Crystal & Space group & Case & Functional & Result & experiment \\
\hline
Al₃Hf₂ & Fdd2, #43 & - & DFT (PBEsol) & crystallographic density Dx 8.20 g/cc; energy relative to competing phases 12 meV atom⁻¹; electronic DOS g(EF) 0.48 per eV per atom & density 8.036 g/cm³ (X-ray) \\
In₅PdDy & P4/mmm, #123 & - & r2SCAN meta-GGA & crystallographic density Dx 8.62 g/cc; energy relative to competing phases 3 meV atom⁻¹; electronic DOS g(EF) 0.40 per eV per atom & - \\
Ga₅MgO₈ & F-43m, #216 & - & r2SCAN meta-GGA & crystallographic density Dx 5.58 g/cc; energy relative to competing phases 117 meV atom⁻¹; atomization energy per atom 4.84 eV/atom; electronic DOS g(EF) 0.09 per eV per atom & - \\
RhIn₃₁Te₁₆S₃₂ & P1, #1 & - & r2SCAN+rVV10 & crystallographic density Dx 4.53 g/cc; energy relative to competing phases 72 meV atom⁻¹; atomization energy per atom 3.42 eV/atom & - \\
GaGeSe & R-3m & - & r2SCAN+rVV10 & crystallographic density Dx 5.09 g/cc; energy relative to competing phases 8 meV atom⁻¹; atomization energy per atom 3.70 eV/atom & - \\
Ni₄HfP₂ & P4₂/mnm, #136 & spin polarization neglected & r2SCAN meta-GGA & crystallographic density Dx 9.46 g/cc; atomization energy per atom 5.34 eV/atom; electronic DOS g(EF) 0.774 per eV per atom & - \\
C₄S₆ & P2₁/c, #14 & - & r2SCAN+rVV10 & crystallographic density Dx 2.10 g/cc; energy relative to competing phases 315 meV atom⁻¹; atomization energy per atom 4.61 eV/atom & - \\
Cd₄MgSc₃ & Im-3m, #229 & - & r2SCAN meta-GGA & crystallographic density Dx 5.87 g/cc; energy relative to competing phases 11 meV atom⁻¹; atomization energy per atom 2.55 eV/atom; electronic DOS g(EF) 0.55 per eV per atom & - \\
PdNbSi & Pnma, #62 & - & DFT-LDA & crystallographic density Dx 8.66 g/cc; energy relative to competing phases -43 meV atom⁻¹; electronic DOS g(EF) 0.56 per eV per atom & - \\
Mo₂NiS₄ & P-3m1, #164 & - & r2SCAN+rVV10 & crystallographic density Dx 5.72 g/cc; energy relative to competing phases 194 meV atom⁻¹; atomization energy per atom 4.83 eV/atom; electronic DOS g(EF) 0.42 per eV per atom & - \\
Rh2ZnSi & Fm-3m & - & r2SCAN meta-GGA & crystallographic density Dx 9.71 g/cc; energy relative to competing phases 38 meV atom⁻¹; atomization energy per atom 4.95 eV/atom; electronic DOS g(EF) 0.32 per eV per atom & - \\
Sn₂IrCa₂ & C2/m, #12 & - & r2SCAN meta-GGA & crystallographic density Dx 6.66 g/cc; energy relative to competing phases 2 meV atom⁻¹; atomization energy per atom 4.23 eV/atom; electronic DOS g(EF) 0.53 per eV per atom & - \\
Al₂CoFe₄ & R-3m, #166 & - & r2SCAN meta-GGA & crystallographic density Dx 6.66 g/cc; energy relative to competing phases 54 meV atom⁻¹; atomization energy per atom 4.58 eV/atom; electronic DOS g(EF) 0.53 per eV per atom & - \\
AlFe₃Nb₂ & P6₃/mmc, #194 & - & r2SCAN meta-GGA & crystallographic density Dx 7.58 g/cc; energy relative to competing phases -28 meV atom⁻¹; atomization energy per atom 5.28 eV/atom; electronic DOS g(EF) 0.86 per eV per atom & - \\
Ru₃La₇ & Pnma, #62 & - & r2SCAN+rVV10 & crystallographic density Dx 7.29 g/cc; energy relative to competing phases 5 meV atom⁻¹; atomization energy per atom 5.24 eV/atom; electronic DOS g(EF) 0.83 per eV per atom & - \\
Al₂Y₄N & I4/mmm, #139 & - & DFT (PBEsol) & crystallographic density Dx 4.26 g/cc; energy relative to competing phases 167 meV atom⁻¹; electronic DOS g(EF) 0.60 per eV per atom & - \\